| crystal | case | method | remark | result |
|---|---|---|---|---|
| H-covered Si0.5Ge0.5(100)-(2×1) in which both atoms of every dimer carry one H each | reaction Si-H* + SiH3Cl → Si-SiH3* + HCl, 1.22 nm² periodic slab model | ωB97M-V//r2SCAN+rVV10 | r2SCAN+rVV10 missed its lab check on barriers; one random arrangement of the alloy | activation barrier (from the adsorbed state) 1.99 eV; transition-state energy (relative to the separated reactants) 1.64 eV |
| methylated a-SiO2 representing SiOCH, with surface densities of 2.8 nm⁻² for Si-CH3 and 1.4 nm⁻² for OH | reaction O-H* + NiCp2 → O-Ni(C5H5)* + CpH (NiCp2 = bis(cyclopentadienyl)nickel), 1.45 nm² periodic slab model | ωB97M-V//r2SCAN+rVV10 | r2SCAN+rVV10 missed its lab check on barriers; one patch of a glass that a learned potential made; the slab may have a lower form | activation barrier (from the adsorbed state) 1.01 eV; transition-state energy (relative to the separated reactants) 0.32 eV |
| OH-terminated amorphous HfO2 (6.7 OH nm⁻²) | reaction O-H* + Hf(OiPr)4 → O-Hf(OiPr)3* + iPrOH (Hf(OiPr)4 = tetraisopropoxohafnium), 2.39 nm² periodic slab model | rev-vdW-DF2//r2SCAN+rVV10 | r2SCAN+rVV10 missed its lab check on barriers; one patch of a glass that a learned potential made | activation barrier (from the adsorbed state) 0.74 eV; transition-state energy (relative to the separated reactants) -2.12 eV |
| amorphous Si3N4 with 4.3 F and 4.3 NH per nm² | reaction Ru(EtCp)2 → Ru(EtCp)* + EtCp* (opening one of the surface's Si-N bonds; Ru(EtCp)2 = bis(ethylcyclopentadienyl)ruthenium), 1.16 nm² cell | optB88-vdW//r2SCAN+rVV10 | r2SCAN+rVV10 missed its lab check on barriers; crowded by its periodic images; its edge-sharing tetrahedra may be unusually reactive; one patch of a glass that a learned potential made; the slab has a lower form | activation barrier (from the adsorbed state) 2.78 eV |
| amorphous WO3 with 4.1 OH per nm² (a model of tungsten's native oxide), carrying the product of MoF6 → MoF5* + F* | reaction MoF5* + H2 → MoHF4* + HF, 1.46 nm² periodic slab model | ωB97M-V//r2SCAN+rVV10 | not checked against measurements; a higher saddle may lie on the way; an unconfirmed saddle; one patch of a glass that a learned potential made; the precursor's own reaction is doubtful | activation barrier (from the adsorbed state) 1.74 eV; transition-state energy (relative to the separated reactants) 1.60 eV |
| bare Mo(110) | reaction C8H17S* → C8H17* + S* at a full inhibitor layer of 1-octanethiol (bound by OctSH → C8H17S* + ½ H2; 5.9 per nm²), 1.54 nm² cell | optB88-vdW//r2SCAN+rVV10 | r2SCAN+rVV10 missed its lab check on layers' densities and losses | activation barrier 0.67 eV |
| clean (001) surface of C54-type TiSi2 | reaction C2H3O2* + H2O → AcOH + OH* at a full inhibitor layer of acetic acid (bound by AcOH → C2H3O2* + H*; 3.2 per nm²), 1.57 nm² periodic slab model | optB88-vdW//r2SCAN+rVV10 | r2SCAN+rVV10 missed its lab check on layers' densities and losses; includes a rearrangement of the surface; the slab has a lower form | activation barrier (from the adsorbed state) 0.70 eV |
| Ru(0001) precovered with one monolayer of H in threefold fcc hollows | reaction RuCp2 → Ru(C5H5)* + C5H5* (RuCp2 = bis(cyclopentadienyl)ruthenium), 1.01 nm² periodic slab model | r2SCAN+rVV10 | this method missed its lab check on barriers; the saddle covers only part of the step; the saddle may be that of another motion | activation barrier (from the adsorbed state) 2.11 eV; transition-state energy (relative to the separated reactants) 1.48 eV |